Calculated properties

Compound  Space group  System  Functional  ¹³C Fermi contact term a [MHz]  Anisotropic ¹³C HFC A_aniso (A∥ = A_iso + 2A_aniso) [MHz]  Spin-up minus spin-down electron count in the atom's Voronoi cell [electrons]
4H-silicon carbide  P63mc  carbon vacancy next to a boron atom occupying a silicon lattice site, 4H polytype, charge 0, spin 1/2, on the hexagonal site of C and the quasi-cubic site of Si, about Cs symmetry, nucleus: C with 4 Si at 1.88 Å, 1.88 Å from the atom with the most spin, mean of 2 alike  DD-PBE0 on HSE06 geometries  11.4  3.43  0.036